First-principles data

Within PBEsol with spin-orbit coupling, 1L CuAlP2Se6 (CuInP2S6 prototype) (relaxed from a polar start, dipole up) (remark: not checked against measurements; another form is lower than the polar one) is found to have a valence-band maximum (VBM) at Γ vs. vacuum above the slab of -5.253 eV and an energy of the conduction band bottom at the zone centre with the top-side vacuum level set to zero of -3.900 eV. Within PBEsol, Pd diffusion along the coincidence interface of Rh(111) with Al-terminated α-Al2O3(0001) (matched at 3:1 surface cells, rotated by 30°, Al2O3 strained by -2.2% and -2.2%) (remark: the same calculation in r2SCAN missed its lab check; an idealized interface; the cell's two interfaces act on each other across the thin layer) is found to have an activation energy for diffusion along [-101] (including any defect formation energy) of 2.74 eV, an activation energy for diffusion along [1-21] (including any defect formation energy) of 2.74 eV, a minimum activation energy over directions, referenced to bulk diffusion of -1.20 eV and an activation energy in the easiest direction minus the bulk value, plus the segregation energy of -1.39 eV. Within HSE06-D3(BJ)//r2SCAN+rVV10, the etch step (*O)2HfF2 + HF(g) → (*O)HfF3 + *OH (HF breaking the Hf-O back bond; once the site has reacted with 1 HF; Hf in place of the reacting Si atom; the site also has a dative bond to *OH) on (101) surface of α-cristobalite SiO2 with a single-silanol density of 4.9 nm⁻² (in-plane cell area of 1.63 nm²) (remark: the path runs on past a lower adduct) is found to have a calculated Eg of the thin slab with adsorbed products, surface states included of 7.57 eV. Within rev-vdW-DF2//r2SCAN+rVV10, EtOH adsorbed on hydroxylated α-Al2O3(1-102), with 4.1 terminal OH and 4.1 bridging OH per nm² (0.82 intact molecules per nm²) (remark: not checked against measurements) is found to have an adsorbate binding energy Eb (more negative = stronger binding) of -1.65 eV.